Calculated properties

formula  space group  system  observed  theory  result
Li6NiCl8  No. 225  -  -  GGA-PBE  shear modulus (Hill average) 17.54 GPa; Young's modulus (Hill average) 43.91 GPa; elastic constant C11 48.55 GPa; elastic constant C12 19.94 GPa; elastic constant C44 20.10 GPa; largest spin moment on one atom 1.502 μB
AlN  No. 225  -  AlN (P63mc): shear modulus = 127 GPa (ceramic), Young's modulus = 350 GPa (typical value), longitudinal speed of sound = 10400 m/s, or 10.4 km/s (single crystal, thickness extensional mode), transverse speed of sound = 6280 m/s (ceramic); AlN (hexagonal, P63mc): Poisson's ratio = 0.25 (ceramic)  PET-OMAD-S+D3(BJ) (machine-learned potential)  shear modulus (Hill average) 236.6 GPa; Young's modulus (Hill average) 547.4 GPa; energy relative to the zinc blende structure 9.73 meV/atom; Poisson's ratio (Hill average) 0.157; longitudinal speed of sound in a polycrystal 11.77 km/s; transverse speed of sound in a polycrystal 7.505 km/s
GaAl2H9  No. 164  -  -  PET-MAD-S 1.6 (machine-learned potential)  shear modulus (Hill average) 44.56 GPa; Young's modulus (Hill average) 107.3 GPa; elastic constant C11 116.5 GPa; elastic constant C12 26.61 GPa; elastic constant C13 38.47 GPa; elastic constant C33 104.7 GPa
CdNiO2  No. 166  -  -  MACE-MPA-0 (machine-learned potential)  shear modulus (Hill average) 80.94 GPa; Young's modulus (Hill average) 210.5 GPa; elastic constant C11 277.3 GPa; elastic constant C12 113.8 GPa; elastic constant C13 123.8 GPa; elastic constant C33 305.2 GPa
BaSr2Hf3O9  No. 65  -  -  MACE-MPA-0 (machine-learned potential)  shear modulus (Hill average) 97.34 GPa; Young's modulus (Hill average) 243.4 GPa; Poisson's ratio (Hill average) 0.250; longitudinal speed of sound in a polycrystal 6.194 km/s; transverse speed of sound in a polycrystal 3.575 km/s; elastic Debye temperature 485.5 K
InSb3Se2Te4  Cm  -  -  MACE-MPA-0+D3(BJ) (machine-learned potential)  shear modulus (Hill average) 13.82 GPa; Young's modulus (Hill average) 36.39 GPa; Poisson's ratio (Hill average) 0.316; longitudinal speed of sound in a polycrystal 2.824 km/s; transverse speed of sound in a polycrystal 1.465 km/s; elastic Debye temperature 157.8 K
TiSiO4  No. 216  initial structure: F-43m  -  GGA-PBEsol  shear modulus (Hill average) 25.58 GPa; Young's modulus (Hill average) 71.48 GPa; elastic constant C11 138.6 GPa; elastic constant C12 104.6 GPa; elastic constant C44 33.68 GPa
MnZn5O6  P3m1  -  -  rigid-ion Morse (force field)  shear modulus (Hill average) 33.97 GPa; Young's modulus (Hill average) 94.13 GPa; elastic constant C11 191.5 GPa; elastic constant C12 126.1 GPa; elastic constant C13 111.2 GPa; elastic constant C33 161.5 GPa
Sc2GaN3  No. 71  -  -  GGA-PBEsol  shear modulus (Hill average) 127.0 GPa; Young's modulus (Hill average) 317.8 GPa
Sr2RuSnO6  No. 123  -  -  SevenNet-0 (machine-learned potential)  shear modulus (Hill average) 67.67 GPa; Young's modulus (Hill average) 175.4 GPa; elastic constant C11 241.8 GPa; elastic constant C12 85.50 GPa; elastic constant C13 96.69 GPa; elastic constant C33 249.4 GPa
W3Ti2  No. 12  -  -  EAM (force field)  shear modulus (Hill average) 92.02 GPa; Young's modulus (Hill average) 237.7 GPa
MgSnN2  No. 160  -  -  MACE-MPA-0 (machine-learned potential)  shear modulus (Hill average) 56.62 GPa; Young's modulus (Hill average) 148.2 GPa; elastic constant C11 219.8 GPa; elastic constant C12 91.66 GPa; elastic constant C13 70.20 GPa; elastic constant C33 258.3 GPa